Computed values

hybrid DFT (HSE06) predicts that the (101) surface of Ti4NbGa3 (I4/mcm) (9.0 Å film) (remark: doubtful) has a work function Φ of 3.98 eV.

DFT (r2SCAN) predicts that the Zr₃ZnN (110) surface (Cmcm) (12.7 Å slab) has a work function Φ of 3.23 eV.

r2SCAN+SOC predicts that the (11-20) surface of BaCu2Si (P63/mmc) (10.3 Å film) has a work function Φ of 2.81 eV.

DFT-PBEsol gives the CaGaAl₂ (001) surface (Pnma) (16.9 Å slab) a work function Φ of 3.84 eV.

DFT-PBEsol gives the TaCuGe (001) surface (Pnma) (7.4 Å slab) a work function Φ of 4.28 eV.

hybrid DFT (HSE06) gives the (100) surface of LuZnSn2 (P4/nmm) (4.3 Å film) a work function Φ of 4.09 eV.

DFT (r2SCAN) gives the Hf₄RhPd (100) surface (Cmmm) (6.9 Å slab) a work function Φ of 3.93 eV.

HISS predicts that the Y₅P₄S (110) surface (I4/m) (12.5 Å slab) has a work function Φ of 3.19 eV.

hybrid DFT (HSE06) gives the Mg₂RhSi (10-10) surface (P6₃/mmc) (10.8 Å slab) a work function Φ of 3.62 eV.

DFT (LDA) gives the IrCo₄Al₅ (100) surface (Cmmm) (8.1 Å slab) a work function Φ of 4.99 eV.

DFT-PBEsol gives the cubic dizirconium carbide (001) surface (Fd-3m) (7.0 Å slab) a work function Φ of 3.60 eV.

HSEsol predicts that the CaPdAgSi₂ (100) surface (I-4m2) (8.4 Å slab) has a work function Φ of 4.00 eV.

DFT (r2SCAN) predicts that the Sr₂Pt₂Al₃ (100) surface (C2/m) (4.9 Å slab) (remark: doubtful) has a work function Φ of 2.31 eV.

DFT-PBEsol predicts that the Hf₄Ru₃Ir (100) surface (I4/mmm) (6.8 Å slab) has a work function Φ of 4.47 eV.

HSEsol gives the Sc₃BiTe₂ (110) surface (I4/mmm) (5.8 Å slab) a work function Φ of 3.73 eV.

hybrid DFT (HSE06) predicts that the (10-10) surface of MgCu3Ga2 (P63/mmc) (3.6 Å film) has a work function Φ of 4.28 eV.

hybrid DFT (HSE06) gives the ScTiIrNi (110) surface (F-43m) (4.4 Å slab) a work function Φ of 3.58 eV.

MVS gives a (001) film of AuIn (about 13 Å thick) a work function Φ of 4.41 eV.

hybrid DFT (HSE06) gives a thin (110)-oriented layer of RuPdGa₂ (roughly 9 Å in thickness, outermost Ga sites occupied by Al) (remark: doubtful) a work function Φ of 4.83 eV.

DFT (r2SCAN) predicts that the (11-20) surface of W2Al (P-3m1) (6.6 Å film) has a work function Φ of 4.86 eV.

SOGGA gives the Sc₂Se (10-11) surface (P6₃/mmc) (8.9 Å slab) a work function Φ of 3.38 eV.

DFT (r2SCAN) gives the L12 Fe₃Ga (311) surface (Pm-3m) (4.3 Å slab) a work function Φ of 4.56 eV.

optB88-vdW gives the NbMo₃ (0001) surface (R-3m) (3.7 Å slab) a work function Φ of 4.11 eV.

HSEsol gives the (100) surface of CaCo2Si2 (I4/mmm) (9.6 Å film) a work function Φ of 4.11 eV.